Computed values

Task: estimate the DFT-PBEsol result for ordered Hf₀.₅Ti₁.₅SiC₃ (space group P3m1) (remark: doubtful).
Answer: static dielectric constant 25.1

Task: estimate the DFT (r2SCAN) result for CaHe2SnF6 (space group Fm-3m).
Answer: static dielectric constant 4.6

Q: What does DFT (r2SCAN) give for CsKAg2O4 (space group C2)?
A: The static dielectric constant is 6.6.

Q: What does DFT-PBEsol give for MgBe₂S₃ (space group Cc)?
A: The static dielectric constant is 7.7.

Q: What does DFT-PBEsol give for bismuth phosphate (space group Cmcm) (at 4 GPa)?
A: The static dielectric constant is 26.9.

Q: What does DFT-PBEsol give for AlNbO4 (space group F-43m) (at 6 GPa)?
A: The static dielectric constant is 3.8.
In the lab, AlNbO4 (C2/m) at ambient pressure shows a static permittivity of 12 (ceramic, at microwave frequency).

Q: What does DFT (LDA) give for CdSiN2 (space group I-42d) (at 10 GPa)?
A: The static dielectric constant is 10.1.

Q: What does DFT-PBEsol give for CuAl3P2Se2 (space group P-4m2) (remark: doubtful)?
A: The static dielectric constant is 10.3.